Simulation summary

CoZnGa (Pmmm)
functional: DFT (r2SCAN)
small-sphere absorption in water over the 400–700 nm range: 19 μm²/μm³
small-sphere absorption in water over the 700–1350 nm range: 5.0 μm²/μm³

Hf4GeC2As (No. 187)
functional: DFT (r2SCAN)
small-sphere absorption in water over the 400–700 nm range: 16 μm²/μm³
small-sphere absorption in water over the 700–1350 nm range: 5.0 μm²/μm³

CaSc5Pt6 (No. 65)
functional: DFT (r2SCAN)
small-sphere absorption in water over the 400–700 nm range: 34 μm²/μm³
small-sphere absorption in water over the 700–1350 nm range: 5.0 μm²/μm³

LaSe2 (P4/nmm)
functional: r²SCAN+rVV10
small-sphere absorption in water over the 400–700 nm range: 19 μm²/μm³
small-sphere absorption in water over the 700–1350 nm range: 10 μm²/μm³